First-principles data

## NiRu in P4/mmm
DFT-PBEsol results
volume: 11.9 Å³/atom